Relaxed structures from a DFT study of Se on N's site at the threading mixed (a+c) dislocation in GaN (P63mc)

They can include metastable forms and reference structures, such as a clean host or a free molecule. Learned potentials proposed many of the starting structures, and made any amorphous part.

The defect in the dipole's cell (Ga336N335Se, charge +1), relaxed in r2SCAN:
672
Lattice="19.2073 -19.3712 2.4399 18.9034 19.3712 -3.2153 0 0 10.3674" pbc="T T T"
N 21.721 9.214 -1.769
N 16.983 11.983 -1.815
N 23.353 11.995 -1.785
N 20.194 11.979 -1.732
N 15.53 14.826 -1.732
N 18.771 14.76 -1.617
N 21.951 14.761 -1.615
Ga 28.04 7.455 -1.528
Ga 13.698 10.135 -1.495
Ga 15.304 7.272 -1.353
Ga 26.456 10.167 -1.379
N 20.648 17.537 -1.407
N 17.469 17.569 -1.404
Ga 26.609 4.73 -1.153
Ga 24.912 7.432 -1.213
Ga 16.916 10.103 -1.235
Ga 23.309 10.161 -1.176
Ga 15.38 12.931 -1.237
Ga 24.953 12.918 -1.18
Ga 18.554 7.342 -1.126
Ga 21.758 7.39 -1.085
Ga 20.131 10.128 -1.129
Ga 18.608 12.892 -1.087
Ga 21.798 12.907 -1.07
Ga 23.495 4.66 -0.954
Ga 20.325 4.613 -0.917
Ga 17.213 15.697 -0.95
Ga 20.399 15.674 -0.908
Ga 28.589 2.103 -0.824
Ga 22.274 1.876 -0.653
Ga 25.426 1.942 -0.729
Ga 19.105 18.453 -0.685
Ga 35.354 0.967 -0.616
Ga 32.216 1.244 -0.619
Ga 19.121 1.825 -0.633
Ga 30.301 -0.5 -0.543
Ga 24.166 -0.867 -0.362
Ga 27.295 -0.761 -0.42
N 32.567 4.777 -0.41
N 7.087 4.647 -0.266
Ga 12.845 0.537 -0.124
Ga 34.169 3.779 -0.131
N 10.36 4.577 -0.093
Ga 9.884 0.842 0.04
N 8.868 7.405 -0.041
Ga 3.581 0.922 0.066
Ga 6.74 0.915 0.051
N 10.537 10.226 0.148
N 29.542 4.815 0.229
N 31.301 -4.397 0.269
Ga 16.775 -3.802 0.304
Ga 29.45 -3.573 0.272
Ga 5.45 3.698 0.275
Ga 8.658 3.665 0.346
N 12.124 7.318 0.254
N 13.73 4.396 0.428
N 27.976 7.48 0.411
Ga 7.213 6.472 0.468
N 13.75 10.133 0.473
Ga 11.93 3.569 0.574
N 15.338 7.26 0.618
N 26.409 10.189 0.564
N 12.2 -4.773 0.718
Ga 31.18 4.106 0.668
Ga 10.43 6.409 0.665
N 24.887 7.426 0.732
N 16.934 10.107 0.729
N 15.415 12.954 0.732
Ga 15.391 -6.591 0.82
Ga 31.3 -6.317 0.837
N 26.579 4.706 0.787
N 18.569 7.323 0.836
N 20.126 10.132 0.827
N 23.284 10.171 0.773
N 24.906 12.951 0.768
N 10.645 -7.438 0.873
N 17.121 4.495 0.93
Ga 29.603 6.62 0.856
N 21.756 7.378 0.868
Ga 12.091 9.189 0.916
N 18.604 12.913 0.872
N 21.77 12.93 0.882
N 33.481 -1.653 1.033
N 20.349 4.581 1.042
N 23.501 4.636 0.995
Ga 13.679 6.276 1.048
Ga 28.021 9.282 1.046
N 17.221 15.731 1.005
N 20.371 15.709 1.045
N 28.635 2.032 1.125
N 7.558 -7.385 1.232
Ga 13.84 -4.063 1.177
N 25.448 1.91 1.225
Ga 15.31 9.135 1.232
Ga 13.781 11.962 1.171
Ga 12.276 -6.585 1.324
N 9.231 -4.665 1.265
Ga 33.204 -3.523 1.339
N 35.372 1.02 1.342
N 32.252 1.326 1.321
N 15.995 1.639 1.347
N 19.147 1.78 1.324
N 22.301 1.843 1.303
Ga 26.498 6.549 1.293
Ga 24.885 9.256 1.335
N 19.066 18.495 1.268
N 30.282 -0.495 1.373
Ga 28.182 3.863 1.369
Ga 16.963 6.383 1.42
Ga 18.532 9.186 1.429
Ga 16.984 11.958 1.405
Ga 23.359 11.993 1.45
Ga 10.695 -9.239 1.485
N 6.175 -4.606 1.502
N 27.249 -0.766 1.516
Ga 23.367 6.491 1.51
Ga 21.729 9.225 1.463
Ga 20.189 11.97 1.495
Ga 15.601 14.787 1.502
N 11.2 -1.985 1.562
N 21.04 -0.959 1.639
N 24.178 -0.904 1.591
Ga 15.582 3.511 1.582
Ga 20.192 6.447 1.552
Ga 18.776 14.739 1.608
Ga 21.941 14.747 1.615
N 8.065 -1.847 1.689
N 14.751 -1.366 1.697
N 17.877 -1.056 1.71
Ga 18.796 3.65 1.74
Ga 25.113 3.765 1.654
Ga 9.171 -6.503 1.775
Ga 10.833 -3.823 1.846
N 4.91 -1.829 1.773
Ga 35.155 -0.857 1.777
N 12.825 0.569 1.804
Ga 21.98 3.707 1.754
N 34.142 3.861 1.802
Ga 17.463 17.539 1.823
Ga 20.629 17.516 1.822
N 22.961 -3.703 1.911
N 26.079 -3.643 1.901
Ga 32.087 -0.581 1.889
Ga 27.103 1.111 1.934
N 19.836 -3.749 2
N 3.606 0.946 2.02
N 6.764 0.944 2.005
N 9.898 0.886 1.991
Ga 23.93 0.974 2.012
Ga 30.381 1.558 2
N 23.075 -14.724 2.132
Ga 7.779 -3.706 2.138
Ga 17.648 0.831 2.095
Ga 20.776 0.916 2.06
Ga 33.866 2.007 2.12
N 19.904 -14.724 2.195
N 21.608 -6.49 2.173
N 24.8 -6.457 2.158
N 16.751 -3.884 2.24
N 29.169 -3.421 2.195
Ga 28.906 -1.493 2.183
Ga 14.645 0.576 2.247
N 5.476 3.725 2.232
N 21.63 -11.984 2.27
N 24.829 -11.97 2.261
N 20.088 -9.253 2.35
N 23.264 -9.229 2.257
N 26.483 -9.204 2.33
N 28.041 -6.424 2.302
Ga 4.654 -3.688 2.268
Ga 25.798 -1.754 2.315
N 8.689 3.703 2.308
N 16.785 -14.664 2.378
N 18.474 -11.975 2.425
N 18.463 -6.544 2.358
Ga 19.519 -1.883 2.422
Ga 22.659 -1.83 2.351
Ga 12.873 -1.402 2.404
Ga 9.709 -1.001 2.389
N 7.237 6.495 2.428
Ga 19.624 -18.451 2.542
Ga 16.371 -2.039 2.523
Ga 3.365 -0.92 2.507
Ga 6.532 -0.927 2.462
N 11.963 3.599 2.533
N 31.052 3.758 2.479
N 16.933 -9.263 2.606
Ga 24.559 -4.583 2.632
Ga 27.663 -4.549 2.615
N 10.464 6.43 2.631
Ga 21.482 -15.684 2.733
N 15.334 -11.942 2.735
Ga 21.438 -4.627 2.668
Ga 11.562 1.699 2.723
Ga 2.058 1.848 2.747
Ga 8.389 1.82 2.737
Ga 5.222 1.854 2.724
Ga 18.342 -15.679 2.84
Ga 23.218 -7.378 2.831
N 15.334 -6.564 2.758
N 31.416 -6.328 2.817
Ga 18.361 -4.69 2.843
Ga 32.669 4.673 2.842
N 29.544 6.549 2.793
Ga 20.062 -12.923 2.94
Ga 23.222 -12.91 2.859
Ga 21.689 -10.159 2.934
Ga 24.866 -10.132 2.917
Ga 20.073 -7.418 2.938
Ga 26.422 -7.343 2.901
N 12.125 9.187 2.888
N 13.786 -9.243 2.996
N 13.72 -3.777 2.994
Ga 7.104 4.617 2.955
N 13.736 6.287 3.026
N 27.973 9.249 2.986
Ga 18.546 -10.169 3.109
Ga 28.088 -10.109 3.061
Ga 10.361 4.529 3.119
N 13.814 11.947 3.136
Ga 16.938 -12.891 3.168
N 12.204 -11.894 3.178
Ga 16.959 -7.447 3.222
Ga 29.7 -7.258 3.205
N 26.445 6.502 3.236
Ga 8.853 7.382 3.175
N 15.347 9.123 3.202
N 12.215 -6.527 3.263
Ga 15.305 -4.726 3.318
N 33.279 -3.515 3.274
N 28.085 3.766 3.308
N 24.858 9.238 3.281
Ga 10.499 10.195 3.35
Ga 15.41 -10.149 3.433
N 10.639 -9.205 3.426
N 16.992 6.36 3.384
N 18.55 9.178 3.388
N 21.725 9.213 3.414
N 17.012 11.963 3.367
N 23.358 11.995 3.398
N 15.532 3.515 3.525
Ga 29.689 4.76 3.473
N 20.186 6.422 3.508
N 23.336 6.457 3.459
Ga 12.08 7.283 3.463
N 20.205 11.974 3.451
N 15.654 14.808 3.461
Ga 13.83 -12.804 3.572
N 25.051 3.711 3.599
N 18.81 14.755 3.566
N 21.964 14.76 3.567
Ga 13.837 -7.448 3.658
N 9.11 -6.461 3.717
Ga 31.845 -4.674 3.725
N 35.126 -0.819 3.731
N 18.762 3.616 3.698
N 21.935 3.661 3.708
Ga 13.756 4.405 3.66
Ga 28.041 7.458 3.655
Ga 13.725 10.084 3.699
N 10.737 -3.737 3.781
N 32.076 -0.581 3.828
Ga 15.314 7.254 3.833
Ga 26.457 10.168 3.804
N 20.655 17.537 3.778
N 17.483 17.565 3.781
Ga 12.267 -10.106 3.852
N 27.043 1.054 3.894
N 30.308 1.419 3.937
Ga 16.926 10.09 3.949
Ga 15.413 12.914 3.936
Ga 12.349 -4.728 3.964
N 17.604 0.787 4.044
N 20.729 0.864 4.013
N 23.877 0.917 3.968
Ga 26.608 4.736 4.029
Ga 24.912 7.434 3.971
Ga 23.311 10.161 4.008
Ga 24.955 12.919 4.003
Ga 10.712 -7.415 4.118
N 7.712 -3.655 4.083
N 28.865 -1.484 4.129
N 33.864 2.087 4.069
Ga 17.081 4.541 4.146
Ga 18.558 7.336 4.058
Ga 21.759 7.39 4.099
Ga 20.136 10.125 4.055
Ga 18.622 12.888 4.095
Ga 21.804 12.906 4.113
N 4.604 -3.647 4.218
N 14.607 0.547 4.179
Ga 23.492 4.664 4.23
Ga 17.256 15.688 4.24
N 22.619 -1.885 4.305
N 25.774 -1.815 4.276
Ga 33.485 -1.714 4.28
N 12.819 -1.327 4.339
N 9.651 -0.947 4.348
Ga 20.325 4.612 4.268
Ga 20.416 15.672 4.277
N 19.473 -1.94 4.376
N 6.475 -0.878 4.417
Ga 28.582 2.128 4.354
N 19.644 -18.422 4.497
Ga 7.586 -7.383 4.473
Ga 9.262 -4.691 4.509
Ga 29.163 -3.314 4.485
N 16.372 -2.119 4.473
N 3.316 -0.877 4.46
Ga 22.27 1.878 4.532
Ga 25.412 1.962 4.454
Ga 19.111 18.453 4.498
N 21.399 -4.669 4.618
N 24.567 -4.615 4.593
N 27.735 -4.551 4.598
Ga 35.36 0.974 4.569
Ga 32.231 1.271 4.567
Ga 15.973 1.712 4.571
Ga 19.12 1.824 4.551
N 21.499 -15.66 4.686
Ga 6.172 -4.621 4.739
Ga 30.3 -0.415 4.659
N 11.5 1.787 4.68
N 2.011 1.889 4.699
N 5.179 1.895 4.678
N 8.351 1.871 4.693
N 18.346 -15.646 4.789
N 23.234 -12.889 4.813
N 23.206 -7.39 4.786
N 18.288 -4.749 4.786
Ga 11.148 -2.074 4.796
Ga 24.154 -0.863 4.821
Ga 27.232 -0.686 4.778
N 32.57 4.778 4.777
N 20.055 -12.905 4.889
N 21.679 -10.154 4.884
N 24.881 -10.118 4.874
N 20.032 -7.437 4.884
N 26.451 -7.331 4.866
Ga 8.035 -1.881 4.916
Ga 14.722 -1.286 4.936
Ga 17.857 -0.994 4.934
Ga 21.016 -0.918 4.868
N 7.086 4.645 4.917
N 28.118 -10.101 5.027
Ga 4.885 -1.851 5.002
N 16.908 -12.868 5.109
N 18.513 -10.168 5.053
Ga 22.945 -3.667 5.145
Ga 12.845 0.536 5.059
Ga 34.174 3.783 5.056
N 10.36 4.575 5.09
N 8.867 7.399 5.142
N 16.892 -7.479 5.164
N 29.751 -7.254 5.182
Ga 19.825 -3.71 5.235
Ga 26.102 -3.6 5.154
Ga 9.884 0.842 5.223
Ga 3.582 0.922 5.25
Ga 6.741 0.915 5.235
Ga 18.109 -17.508 5.254
N 15.189 -4.818 5.254
N 10.532 10.207 5.323
Ga 19.956 -14.758 5.429
Ga 23.11 -14.751 5.361
N 15.354 -10.168 5.373
Ga 21.605 -6.465 5.404
Ga 24.782 -6.431 5.378
N 29.543 4.818 5.413
N 12.124 7.313 5.437
N 13.759 -12.854 5.512
Ga 21.659 -11.994 5.503
Ga 24.838 -11.977 5.486
Ga 23.268 -9.219 5.487
Ga 26.473 -9.191 5.55
Ga 28.028 -6.353 5.54
N 31.903 -4.648 5.544
Ga 16.774 -3.801 5.488
Ga 5.45 3.698 5.458
Ga 8.658 3.664 5.53
Ga 16.858 -14.712 5.618
Ga 20.112 -9.244 5.587
N 13.762 -7.484 5.597
Ga 18.482 -6.516 5.598
N 13.732 4.394 5.612
N 27.976 7.48 5.595
Ga 18.524 -11.992 5.664
Ga 7.212 6.469 5.652
N 13.754 10.121 5.671
N 26.409 10.189 5.748
N 12.204 -10.137 5.791
Ga 16.979 -9.274 5.848
Ga 11.93 3.568 5.758
Ga 31.179 4.104 5.848
Ga 10.43 6.406 5.849
N 15.341 7.255 5.805
N 12.2 -4.773 5.901
N 24.886 7.427 5.916
N 16.937 10.101 5.914
N 15.416 12.937 5.908
Ga 15.398 -11.98 5.977
Ga 15.392 -6.591 6.004
N 26.577 4.707 5.971
Ga 29.603 6.621 6.041
N 18.571 7.321 6.02
N 20.127 10.131 6.011
N 23.284 10.171 5.957
N 24.906 12.951 5.951
N 10.646 -7.436 6.057
Ga 31.41 -6.409 6.066
N 17.123 4.493 6.116
N 21.757 7.377 6.052
Ga 12.091 9.184 6.099
N 18.603 12.91 6.055
N 21.769 12.93 6.066
Ga 13.844 -9.272 6.24
N 33.491 -1.696 6.236
N 20.35 4.579 6.226
N 23.503 4.634 6.179
Ga 13.68 6.274 6.231
Ga 28.021 9.282 6.23
N 17.211 15.722 6.2
N 20.367 15.707 6.231
N 28.634 2.04 6.302
Ga 12.274 -11.931 6.421
N 7.56 -7.385 6.415
N 9.233 -4.665 6.448
Ga 13.84 -4.062 6.361
N 25.452 1.905 6.411
Ga 15.309 9.133 6.419
Ga 13.77 11.968 6.35
Ga 12.277 -6.584 6.508
Ga 33.272 -3.61 6.513
N 35.379 1.013 6.527
N 32.273 1.33 6.503
N 15.996 1.638 6.531
N 19.149 1.779 6.509
N 22.305 1.84 6.488
Ga 26.498 6.549 6.478
Ga 24.885 9.256 6.519
N 19.065 18.493 6.452
N 30.278 -0.417 6.57
Ga 28.18 3.866 6.555
Ga 16.963 6.382 6.604
Ga 18.532 9.184 6.613
Ga 21.729 9.225 6.646
Ga 16.981 11.955 6.585
Ga 23.358 11.993 6.633
Ga 10.696 -9.238 6.669
N 6.18 -4.606 6.685
N 11.201 -1.984 6.745
N 27.277 -0.776 6.719
Ga 20.193 6.446 6.736
Ga 23.368 6.49 6.694
Ga 20.188 11.969 6.679
Ga 15.577 14.769 6.669
N 21.047 -0.961 6.824
N 24.193 -0.912 6.775
Ga 15.581 3.511 6.765
Ga 25.114 3.762 6.841
Ga 18.769 14.736 6.792
Ga 21.939 14.746 6.8
N 8.067 -1.846 6.872
N 14.752 -1.366 6.881
N 17.88 -1.056 6.894
Ga 18.797 3.649 6.924
Ga 21.981 3.705 6.939
Ga 9.172 -6.502 6.958
Ga 10.834 -3.822 7.03
Se 29.737 -3.637 7.012
N 4.913 -1.828 6.957
Ga 35.159 -0.869 6.956
N 12.825 0.57 6.988
N 34.145 3.858 6.989
Ga 17.46 17.535 7.004
Ga 20.628 17.515 7.005
N 22.983 -3.704 7.098
N 26.165 -3.664 7.122
Ga 32.097 -0.587 7.059
Ga 27.113 1.119 7.129
N 18.062 -17.459 7.207
N 19.844 -3.749 7.185
N 3.608 0.946 7.204
N 6.766 0.944 7.189
N 9.899 0.886 7.175
Ga 20.779 0.915 7.245
Ga 23.935 0.969 7.197
Ga 30.396 1.578 7.194
N 23.075 -14.725 7.315
N 24.798 -6.462 7.336
Ga 7.781 -3.705 7.322
Ga 17.65 0.83 7.279
Ga 33.878 2.002 7.309
N 19.905 -14.723 7.378
N 24.828 -11.973 7.443
N 23.264 -9.229 7.441
N 21.608 -6.49 7.356
N 16.754 -3.884 7.424
Ga 28.946 -1.424 7.446
Ga 14.645 0.576 7.43
N 5.476 3.724 7.416
N 21.63 -11.983 7.454
N 20.088 -9.252 7.534
N 26.481 -9.214 7.51
N 18.463 -6.543 7.541
N 28.026 -6.423 7.516
Ga 4.66 -3.688 7.452
Ga 22.67 -1.831 7.538
Ga 25.817 -1.765 7.509
N 8.69 3.704 7.492
N 16.787 -14.661 7.561
N 18.474 -11.973 7.608
Ga 19.523 -1.884 7.606
Ga 12.874 -1.402 7.587
Ga 9.711 -1.001 7.573
Ga 6.534 -0.926 7.646
N 7.236 6.493 7.612
Ga 19.627 -18.45 7.726
Ga 16.373 -2.039 7.707
Ga 3.368 -0.919 7.691
N 11.963 3.6 7.717
N 31.048 3.744 7.661
N 16.933 -9.262 7.79
Ga 24.591 -4.587 7.813
N 10.465 6.433 7.816
Ga 21.482 -15.684 7.916
N 15.335 -11.941 7.919
N 15.335 -6.563 7.942
Ga 21.45 -4.626 7.852
Ga 11.563 1.7 7.907
Ga 2.06 1.848 7.931
Ga 8.39 1.82 7.921
Ga 5.223 1.854 7.908
Ga 18.343 -15.677 8.024
Ga 23.222 -12.911 8.042
Ga 23.216 -7.377 8.015
N 31.418 -6.39 8.034
Ga 18.365 -4.689 8.026
Ga 27.738 -4.558 7.982
Ga 32.667 4.666 8.024
N 29.543 6.542 7.978
Ga 20.062 -12.922 8.124
Ga 21.689 -10.158 8.118
Ga 24.864 -10.136 8.099
Ga 20.074 -7.416 8.121
Ga 26.408 -7.357 8.075
Ga 7.104 4.616 8.139
N 12.12 9.195 8.072
Ga 28.085 -10.117 8.243
N 13.787 -9.242 8.18
N 13.721 -3.777 8.178
N 13.735 6.293 8.209
N 27.972 9.247 8.17
Ga 18.547 -10.168 8.292
Ga 10.361 4.53 8.303
N 13.743 12.051 8.319
Ga 16.939 -12.889 8.351
N 12.205 -11.893 8.361
Ga 16.959 -7.447 8.406
Ga 29.694 -7.29 8.384
N 12.215 -6.526 8.447
N 26.445 6.497 8.421
Ga 8.851 7.379 8.359
N 15.325 9.156 8.388
Ga 15.307 -4.726 8.501
N 33.252 -3.569 8.487
N 28.084 3.752 8.496
N 24.857 9.237 8.465
Ga 10.492 10.187 8.541
Ga 15.41 -10.148 8.617
N 10.639 -9.205 8.61
N 16.984 6.371 8.568
N 23.336 6.455 8.643
Ga 12.082 7.289 8.647
N 18.54 9.187 8.573
N 15.532 3.518 8.707
Ga 29.686 4.752 8.659
N 20.183 6.424 8.692
Ga 13.831 -12.802 8.756
Ga 13.837 -7.448 8.842
Ga 31.669 -4.596 8.772
N 25.055 3.699 8.786
Ga 13.756 4.409 8.843
N 9.11 -6.46 8.901
N 35.126 -0.827 8.91
N 18.76 3.619 8.882
N 21.935 3.66 8.892
Ga 12.267 -10.106 9.036
N 10.737 -3.737 8.965
N 32.082 -0.597 8.993
Ga 12.349 -4.728 9.148
N 27.061 1.017 9.082
N 30.301 1.376 9.126
N 17.605 0.788 9.228
N 20.731 0.864 9.197
N 23.881 0.911 9.152
Ga 10.712 -7.415 9.302
N 7.712 -3.654 9.267
N 33.852 2.078 9.258
Ga 17.078 4.547 9.329
N 4.603 -3.647 9.402
N 28.918 -1.702 9.395
Ga 33.485 -1.733 9.437
N 14.608 0.547 9.363
N 22.626 -1.886 9.491
N 25.78 -1.826 9.454
N 12.819 -1.326 9.522
N 9.651 -0.947 9.532
N 19.476 -1.94 9.559
N 3.315 -0.877 9.644
N 6.474 -0.878 9.601
N 19.649 -18.422 9.681
Ga 7.585 -7.383 9.657
Ga 9.262 -4.69 9.693
N 16.372 -2.119 9.656
N 21.407 -4.669 9.801
N 24.59 -4.622 9.767
Ga 15.974 1.713 9.754
N 21.5 -15.66 9.869
Ga 6.171 -4.62 9.923
N 27.872 -4.539 9.939
N 11.5 1.788 9.864
N 2.009 1.889 9.883
N 5.178 1.896 9.862
N 8.35 1.871 9.876
N 18.346 -15.648 9.973
N 23.233 -12.891 9.996
N 23.204 -7.39 9.971
N 26.428 -7.35 10.039
N 18.29 -4.749 9.969
Ga 11.148 -2.073 9.98
N 20.055 -12.905 10.073
N 21.677 -10.155 10.068
N 24.875 -10.124 10.057
N 20.032 -7.436 10.068
Ga 8.035 -1.881 10.1
Ga 14.723 -1.286 10.119
Ga 17.858 -0.995 10.117
Ga 21.02 -0.92 10.051
N 18.512 -10.168 10.237
N 28.112 -10.107 10.211
Ga 4.884 -1.85 10.186
N 16.908 -12.868 10.292
N 16.891 -7.479 10.348
Ga 22.959 -3.671 10.324
Ga 26.129 -3.598 10.328
Ga 18.112 -17.511 10.438
N 29.725 -7.288 10.356
N 15.189 -4.819 10.437
Ga 19.829 -3.71 10.418
Ga 23.11 -14.752 10.545
Ga 19.956 -14.759 10.613
N 15.352 -10.17 10.557
Ga 21.604 -6.465 10.589
Ga 24.778 -6.432 10.565
N 13.757 -12.859 10.696
Ga 21.658 -11.994 10.687
Ga 24.836 -11.981 10.67
Ga 23.266 -9.22 10.67
Ga 26.464 -9.202 10.736
Ga 28.008 -6.417 10.711
Ga 16.86 -14.712 10.803
Ga 18.523 -11.992 10.848
Ga 20.111 -9.244 10.771
N 13.761 -7.485 10.781
Ga 18.482 -6.516 10.782
N 12.203 -10.14 10.975
Ga 16.978 -9.275 11.032
Ga 15.396 -11.983 11.161
Ga 13.842 -9.273 11.424
Ga 12.273 -11.935 11.605
N 18.058 -17.462 12.391
